Simulation summary

crystal, symmetry, system, functional, remark, result, lab value
Hf3Te2, "I4/mmm, No. 139", "Au-for-Hf substitution (13-fold site), substitution level 1/15", HSE06, -, density of states within about 0.4 eV of the Fermi level 0.371 states/eV per atom, -
Ta2BaAs2O11, "R-3m, No. 166", -, r2SCAN, -, lattice constant a 5.456 Å; lattice constant c 28.95 Å, -
HfPd4Au4, I4/mmm, "(110) surface, 12.2 Å film", r2SCAN, -, mean distance to the nearest neighbour 2.783 Å; distance between the film's outermost nuclei 10.15 Å; shortest distance between two atoms 2.745 Å, -
AlZnY2 (110), "Fm-3m, No. 225", film thickness 10.0 Å, mBEEF, doubtful: it includes the strain energy of another functional's geometry, surface energy 1.1 J/m2, -
wolframite-type WZnO4, -, "Ga-for-W substitution, substitution level 1/4", HSE06, doubtful: it includes the strain energy of another functional's geometry, substitution energy 8.3 eV, -
ZrHf3S2Se6, "P3m1, No. 156", "neutral antisite Se on the S sublattice (site 2 of 2), 36-atom host supercell, chemical potentials taken from the elemental phases", MACE-MPA-0+D3(BJ) (machine-learned potential), -, defect formation energy 0.4 eV, -
V2WO6, "P4_2/mnm, No. 136", "Mn-for-vanadium substitution, substitution level 1/8", r2SCAN, -, substitution energy 1.5 eV, -
Ni, -, "substitutional vanadium impurity, substitution level 1/27", LDA, -, spin polarisation near the Fermi level -43.01 %; largest spin moment on one atom 0.559 μB, -
Ni3Pt, "I4/mmm, No. 139", -, r2SCAN+rVV10, -, net moment 0.7 μB/atom, Ni0.75Pt0.25 (alloy): saturation moment per atom 0.44 μB
In3CuRh2La3 (10-10), "P-62m, No. 189", film thickness 6.5 Å, r2SCAN, -, work function 2.6 eV, -
Au3Ag2Bi3, P63/mcm, "neutral Ag-on-Au antisite, 32-atom cell", r2SCAN, "doubtful: the cells may differ in a second way, such as a distortion that only some of them made, so their differences needn't come from the stated change", density of states within about 0.4 eV of the Fermi level 0.340 states/eV per atom, -
InCaAs, "P4/nmm, No. 129", -, LDA, -, density of states within about 0.2 eV of the Fermi level 0.308 states/eV per atom, -